Mo4GaSe8 (F-43m, No. 216) / PBE / DOS within ~0.4 eV of EF: 0.378 states/eV per atom / near-EF spin polarization: -26.19 % / maximum local spin moment: 0.205 μ_B
B7N4P3 (R3m, No. 160), (0001) plane strained biaxially by -0.75% / PBE / DOS within ~0.4 eV of EF: 0.047 states/eV per atom
TiCrO4 (Pmn21, No. 31) / PW91 / DOS within ~0.4 eV of EF: 0.200 states/eV per atom / near-EF spin polarization: 99.44 % / maximum local spin moment: 1.994 μ_B
RuIr2VO8 (Cmm2, No. 35) / PBE+U / DOS within ~0.4 eV of EF: 0.528 states/eV per atom / near-EF spin polarization: 14.06 % / maximum local spin moment: 0.125 μ_B
Nb4AlTe8 (F-43m, No. 216), (111) plane strained biaxially by -1.5% / PBEsol / DOS within ~0.4 eV of EF: 0.494 states/eV per atom / energy difference ΔE with respect to the unstrained lattice: 1.300 meV atom⁻¹ / mean in-plane stress (negative in compression): -1.237 GPa
PbSi5C2Ge4 (Pm, No. 6) / optB88-vdW (remark: doubtful: it relaxed to a cell whose proportions differ from the given one's by over 8%) / DOS within ~0.4 eV of EF: 0.215 states/eV per atom
C14 YOs2 (P63/mmc, No. 194), (0001) plane strained biaxially by -3% / r2SCAN / DOS within ~0.4 eV of EF: 0.701 states/eV per atom / mean in-plane stress (negative in compression): -13.37 GPa
Ca3Cu2O4Cl2 (I4/mmm, No. 139), (001) plane strained biaxially by -1% / PBE (remark: doubtful) / DOS within ~0.4 eV of EF: 0.141 states/eV per atom
Fe4AsPCl2 (P4mm, No. 99) / PBE+D3(BJ) / DOS within ~0.4 eV of EF: 0.614 states/eV per atom / near-EF spin polarization: -5.99 % / maximum local spin moment: 2.299 μ_B
SnMoTe4 (P21/m), at 3 GPa / LDA / DOS within ~0.4 eV of EF: 0.591 states/eV per atom
Ge3Si5C4 (Pm), -2.4% biaxial strain in the (100) plane / r2SCAN / DOS within ~0.4 eV of EF: 0.168 states/eV per atom / mean in-plane stress (negative in compression): -5.364 GPa
GaP2N3 (Cmcm, No. 63) / r2SCAN / DOS within ~0.4 eV of EF: 0.248 states/eV per atom
CuZnO2 (P4/nmm, No. 129) / revPBE / DOS within ~0.4 eV of EF: 0.296 states/eV per atom
ordered Ti0.5Zr0.5Ta0.5Nb0.5S4 (P2/m, No. 10), fixed HfZrTaNbS8 cell / PBE+D3(BJ) (remark: doubtful) / DOS within ~0.4 eV of EF: 0.423 states/eV per atom
Ta2WGe3 (Cmcm, No. 63) / PBEsol / DOS within ~0.4 eV of EF: 0.656 states/eV per atom
W3HfS8 (P-6m2, No. 187), (0001) plane strained biaxially by -3% / r²SCAN+rVV10 / DOS within ~0.4 eV of EF: 0.101 states/eV per atom